Calculated properties

According to r2SCAN, cleavage on the (10-14) plane of SiC (P63mc) (4H polytype, cut between atomic planes 0.16 Å apart, with Si outermost on one side and C on the other) (remark: not checked against measurements) has a theoretical cohesive strength for rigid-block separation of 74.7 GPa and a critical opening δc at peak cohesive stress of 0.68 Å.

According to r2SCAN+rVV10 on r2SCAN geometries, mode I cleavage on (100) in MgAl₂O₄ (Fd3̄m) (spinel structure, O/Mg-terminated cut between atomic layers 0.90 Å apart) (remark: not checked against measurements) has a maximum traction under rigid separation (estimated at the r2SCAN peak-traction opening) of 34.2 GPa.